Q: What does DD-PBE0 on HSE06 geometries give for the Al–N complex (AlHf–NO) in m-hafnia (charge -1, spin 1/2, on the O site with 3 Hf at a mean 2.08 Å, about C1 symmetry, nucleus: O with 3 Hf at 2.03 to 2.14 Å, 2.95 Å from the atom with the most spin) (remark: this charge is never the stable one)?
A: The a_iso(¹⁷O) is -5.08 MHz, the ¹⁷O dipolar hyperfine coupling T (A∥ = a_iso + 2T) is -3.63 MHz, the ¹⁷O C_Q is -0.63 MHz and the N↑ − N↓ in the atom's Voronoi cell is 0.022 electrons.

Q: What does PBEsol on HSE06 geometries give for the Hf–vacancy complex (HfSi–VO) in quartz (silicon dioxide) (space group #154) (charge +1, spin 1/2, about C1 symmetry, nucleus: O with 2 Si at 1.58 to 1.64 Å, 1.58 Å from the atom with the most spin) (remark: this charge is never the stable one)?
A: The a_iso(¹⁷O) is -32.2 MHz, the ¹⁷O dipolar hyperfine coupling T (A∥ = a_iso + 2T) is -11.8 MHz, the ¹⁷O C_Q is -5.02 MHz and the N↑ − N↓ in the atom's Voronoi cell is 0.076 electrons.